Simulation summary

At the r²SCAN+U+rVV10 level, Cl4Cs2Fe (space group I4/mmm, No. 139) shows a gap slope with pressure of -14.7 meV/GPa, a computed gap slope with log volume of 0.34 eV, a log moment slope with log volume of 0.05 and a hydrostatic bulk modulus of 23.2 GPa. According to DFT-r2SCAN, Na4(SeO4)2·3H2O (space group Fdd2, No. 43) has a gap slope with pressure of 51.3 meV/GPa, a computed gap slope with log volume of -1.70 eV, a computed least direct gap slope with log volume of -1.68 eV and a hydrostatic bulk modulus of 33.2 GPa. According to r²SCAN+rVV10, CdISb (space group P21/m, No. 11) has a gap slope with pressure of 531 meV/GPa, a computed gap slope with log volume of -5.81 eV, a computed least direct gap slope with log volume of -5.81 eV and a hydrostatic bulk modulus of 11.0 GPa. At the r²SCAN+rVV10 level, SiCH2Cl3 (space group P21/c, No. 14) shows a gap slope with pressure of 69.4 meV/GPa, a computed gap slope with log volume of -0.64 eV, a computed least direct gap slope with log volume of -0.96 eV and a hydrostatic bulk modulus of 9.2 GPa. At the r²SCAN+rVV10 level, Cs2Se3Si (space group C2/m, No. 12) shows a gap slope with pressure of 33.3 meV/GPa, a computed gap slope with log volume of -0.52 eV, a computed least direct gap slope with log volume of -0.94 eV and a hydrostatic bulk modulus of 15.7 GPa. According to DFT-r2SCAN, Cu2MgSe2 (space group Pnnm, No. 58) has a gap slope with pressure of 60.9 meV/GPa, a computed gap slope with log volume of -4.63 eV, a computed least direct gap slope with log volume of -4.63 eV and a hydrostatic bulk modulus of 76.1 GPa. At the r²SCAN+U level, Mg2FeTaO6 (space group R3) shows a gap slope with pressure of 6.0 meV/GPa, a computed gap slope with log volume of -1.07 eV, a computed least direct gap slope with log volume of -1.29 eV, a log moment slope with log volume of 0.04 and a hydrostatic bulk modulus of 179 GPa. At the r²SCAN+rVV10 level, CaMgP2Se6 (space group R3, No. 146) shows a gap slope with pressure of -16.2 meV/GPa, a computed gap slope with log volume of 0.34 eV, a computed least direct gap slope with log volume of 0.29 eV and a hydrostatic bulk modulus of 20.9 GPa. According to DFT-r2SCAN, Co5KS8 (space group C2/m, No. 12) has a gap slope with pressure of -38.5 meV/GPa, a computed gap slope with log volume of 3.07 eV, a computed least direct gap slope with log volume of 1.22 eV and a hydrostatic bulk modulus of 79.7 GPa. According to DFT-r2SCAN, BeCrEr3S7 (space group P63, No. 173) (remark: 4f levels left out; 4f moments left out) has a gap slope with pressure of -49.0 meV/GPa, a computed gap slope with log volume of 2.79 eV, a log moment slope with log volume of 0.20 and a hydrostatic bulk modulus of 57.0 GPa. At the r²SCAN+U level, CoO7P2Zn (space group P21/c, No. 14) shows a gap slope with pressure of -4.4 meV/GPa, a computed gap slope with log volume of 0.56 eV, a computed least direct gap slope with log volume of 0.49 eV, a log moment slope with log volume of -0.01 and a hydrostatic bulk modulus of 128 GPa. According to DFT-r2SCAN, KZnGaF6 (space group Imma) has a gap slope with pressure of 18.4 meV/GPa, a computed gap slope with log volume of -0.91 eV, a computed least direct gap slope with log volume of -0.91 eV and a hydrostatic bulk modulus of 49.3 GPa.